Computed values

MACE-MPA-0 (machine-learned potential) run on cubic lithium orthoantimonate (Li3SbO4) [P-43n, no. 218] finished: energy of formation = -1.82 eV per atom
HSE06 run on Sn2Ge3Se3Te2 [R-3m] (remark: doubtful: it includes the strain energy of another functional's geometry) finished: energy of formation = -0.19 eV per atom